First-principles data

With r²SCAN, we obtain for CaMgAgGe2 (I-4m2) a wavelength of the dip in R(λ) of 400 nm and a reflectivity at the dip of 39 %.

Calculations on ordered Mo2In0.5Al0.5C (P-6m2, No. 187) with r²SCAN yield a wavelength of the dip in R(λ) of 520 nm and a reflectivity at the dip of 39 %.

With r²SCAN, we obtain for Ba3Sc2O7 (I4/mmm) a wavelength of the dip in R(λ) of 510 nm and a reflectivity at the dip of 3 %.

Calculations on ScAg2Au (I-4m2) with r²SCAN yield a wavelength of the dip in R(λ) of 420 nm and a reflectivity at the dip of 36 %.

With r²SCAN, we obtain for La2Pd6AlB (R-3m, No. 166) a wavelength of the dip in R(λ) of 650 nm and a reflectivity at the dip of 45 %.

Calculations on CaSc3Ru2 (P4/mmm) with r²SCAN yield a wavelength of the dip in R(λ) of 430 nm and a reflectivity at the dip of 36 %.

Calculations on NiPdP (P4/nmm, No. 129) with r²SCAN yield a wavelength of the dip in R(λ) of 650 nm and a reflectivity at the dip of 39 %.

Calculations on La2Pt4AgGa3 (P-4m2, No. 115) with r²SCAN yield a wavelength of the dip in R(λ) of 440 nm and a reflectivity at the dip of 40 %.

Calculations on Hf2RhGa2 (P4/mbm, No. 127) with r²SCAN yield a wavelength of the dip in R(λ) of 580 nm and a reflectivity at the dip of 45 %.

With r²SCAN, we obtain for Y3Ga4Al2 (C2/m, No. 12) a wavelength of the dip in R(λ) of 480 nm and a reflectivity at the dip of 44 %.

Calculations on Y5Ir2Sb (I4/mcm, No. 140) with r²SCAN yield a wavelength of the dip in R(λ) of 420 nm and a reflectivity at the dip of 42 %.

Calculations on Ba3Zr2O6 (I4/mmm, No. 139) with r²SCAN yield a wavelength of the dip in R(λ) of 650 nm and a reflectivity at the dip of 10 %.

With r²SCAN, we obtain for Ca4LaIn5 (P4/mmm) a wavelength of the dip in R(λ) of 480 nm and a reflectivity at the dip of 56 %.

Calculations on Y2Ge3 (P4/mbm, No. 127) with r²SCAN yield a wavelength of the dip in R(λ) of 410 nm and a reflectivity at the dip of 49 %.

With r²SCAN, we obtain for MgZrIrCu (F-43m, No. 216) a wavelength of the dip in R(λ) of 540 nm and a reflectivity at the dip of 39 %.

Calculations on Na2HgIn3 (Pmm2) with r²SCAN yield a wavelength of the dip in R(λ) of 420 nm and a reflectivity at the dip of 60 %.

With r2SCAN+rVV10, we obtain for In3SbTe2 (P-3m1) a wavelength of the dip in R(λ) of 410 nm and a reflectivity at the dip of 55 %.

With r²SCAN, we obtain for HfNiCuIn (F-43m, No. 216) a wavelength of the dip in R(λ) of 530 nm and a reflectivity at the dip of 37 %.

With r²SCAN, we obtain for Y2Ir2Ga (C2/c, No. 15) a wavelength of the dip in R(λ) of 410 nm and a reflectivity at the dip of 45 %.

With r²SCAN, we obtain for TiTaCrCo (F-43m, No. 216) a wavelength of the dip in R(λ) of 580 nm and a reflectivity at the dip of 56 %.

With r²SCAN, we obtain for Ba2RhIrSn4 (Amm2, No. 38) a wavelength of the dip in R(λ) of 560 nm and a reflectivity at the dip of 37 %.

Calculations on CaLaGa4 (Immm, No. 71) with r²SCAN yield a wavelength of the dip in R(λ) of 490 nm and a reflectivity at the dip of 42 %.

With r²SCAN, we obtain for CrMnIrGa (F-43m, No. 216) a wavelength of the dip in R(λ) of 480 nm and a reflectivity at the dip of 40 %.

With r²SCAN, we obtain for Y2NiCu3Al4 (P-4m2, No. 115) a wavelength of the dip in R(λ) of 410 nm and a reflectivity at the dip of 38 %.